Calculations on CsTl<sub>2</sub>MnBr<sub>6</sub> (P2<sub>1</sub>/c, monoclinic) with r²SCAN+U+rVV10 yield an average spin moment m<sub>s</sub> per Mn site including the moments it induces of 4 μB. Calculations on Sc<sub>7</sub>Ru<sub>3</sub> (C2/m, monoclinic) with DFT-r2SCAN yield an absorptive part ε<sub>2</sub> of the interband dielectric function averaged from 800 to 2500 nm of 32.